{"formula": "Ni3CdFr4F12", "sg": "R-3m", "xc": "r²SCAN+U", "total magnetic moment per atom [Bohr magnetons per atom]": 0.0}
{"formula": "ZrGd3O", "sg": "Pm-3m", "xc": "r²SCAN", "volume dependence of the magnetic moment, ∂ln m/∂ln V": 0.38, "bulk modulus [GPa]": 63.1}
{"formula": "PbCa3F2", "sg": "Cmcm", "xc": "r²SCAN shifted to the HSE06 gap+SOC", "index of refraction along a at a wavelength of 589 nm": 2.70, "refractive index along the b axis at 589 nm": 4.14, "n_c(589 nm)": 4.18}
{"formula": "Fe6NbTi5", "sg": "Immm", "xc": "r²SCAN", "cell volume per atom [Å3/atom]": 14}
{"formula": "RbLuP2O7", "sg": "P21/c", "xc": "r²SCAN shifted to the HSE06 gap", "long-wavelength refractive index": 1.58, "high-frequency dielectric constant": 2.49, "refractive index at 589 nm": 1.59, "birefringence Δn at long wavelengths": 0.016, "birefringence value (Δn) at λ = 589 nm": 0.017, "Abbe number": 75}
{"formula": "Li5VO4", "sg": "P-1", "xc": "r²SCAN+U", "m*_DOS (electrons) [m_0]": 13, "conduction-band effective DOS at 300 K [cm^-3]": 1.2e+21, "energy offset of the next same-spin conduction band [eV]": 1.14, "hole DOS mass m_dh [m_0]": 28, "N_V (300 K) [cm^-3]": 3.6e+21, "VB1–VB2 splitting in the spin channel of the VBM [eV]": 0.17}
{"formula": "Fe2Sr3O5Br2", "sg": "I4/mmm", "xc": "r²SCAN+U+rVV10", "stiffness coefficient c11 [GPa]": 151, "stiffness coefficient c12 [GPa]": 93.6, "stiffness coefficient c13 [GPa]": 31.3, "stiffness coefficient c33 [GPa]": 42.9, "stiffness coefficient c44 [GPa]": 35.8, "stiffness coefficient c66 [GPa]": 86.3}
{"formula": "NpLiSbS4", "sg": "Imma", "xc": "r²SCAN+rVV10", "effective hole mass along the crystallographic c axis [m_0]": 0.43, "hole effective mass along the b axis [m_0]": 0.60, "a-axis hole mass m_h,a [m_0]": 1.1}
{"formula": "Mn5Sb", "sg": "Cmmm", "xc": "r²SCAN", "formation enthalpy [eV/atom]": -0.1}
{"formula": "PdNi8", "sg": "I4/mmm", "xc": "r²SCAN", "G [GPa]": 98.3, "modulus of elasticity [GPa]": 256, "Poisson coefficient": 0.30, "theoretical density [g/cm3]": 9.61, "bulk modulus [GPa]": 214, "A^U": 0.63}
{"formula": "Ag3Tb2RbTe5", "sg": "Cmcm", "xc": "r²SCAN+rVV10", "G [GPa]": 19.6, "modulus of elasticity [GPa]": 50.0, "Poisson coefficient": 0.28, "theoretical density [g/cm3]": 6.83, "bulk modulus [GPa]": 36.9, "A^U": 0.29}
{"formula": "PuTlCsSe3", "sg": "P21/m", "xc": "r²SCAN+rVV10", "V_zz(Cs) [×10²¹ V/m²]": -11.7, "electric field gradient asymmetry η at the cesium nucleus": 0.05, "absolute value of the nuclear quadrupole coupling constant of cesium [MHz]": 0.972, "maximum cesium nuclear quadrupole resonance (NQR) frequency [MHz]": 0.208, "V_zz(Tl) [×10²¹ V/m²]": -8.01, "electric field gradient asymmetry η at the thallium nucleus": 0.15}
{"formula": "SnLaGe", "sg": "Cmcm", "xc": "r²SCAN", "density of electronic states at ε_F [per eV per atom]": 0.62}
{"formula": "Ga2Zn4Ca3", "sg": "C2/m", "xc": "r²SCAN", "bare conduction-electron plasma energy E_p [eV]": 3.96, "lowest of the three principal unscreened plasma energies [eV]": 3.30, "lowest plasmon energy ħω_pl [eV]": 11.63, "Q_LSP (−ε′/ε″) at 633 nm": 0.49, "solar energy absorption of an opaque layer [%]": 36, "light transmittance τ_v of a 10 nm layer [%]": 28}
{"formula": "BiBa3P", "sg": "Pnma", "xc": "r²SCAN+rVV10", "stiffness coefficient c44 [GPa]": 11.2, "stiffness coefficient c55 [GPa]": 15.8, "stiffness coefficient c66 [GPa]": 14.9}
{"formula": "V2Hf2GeSi", "sg": "P4mm", "xc": "r²SCAN", "remark": "metallic, and in good metals electrons carry most of the heat", "bulk-to-shear modulus ratio": 1.96, "longitudinal sound velocity [km s⁻¹]": 5.43, "sound velocity v_T (shear mode) [km s⁻¹]": 2.99, "Debye-averaged speed of sound [km s⁻¹]": 3.34, "Debye temp. [K]": 393, "minimum phonon thermal conductivity [W m⁻¹ K⁻¹]": 1.0}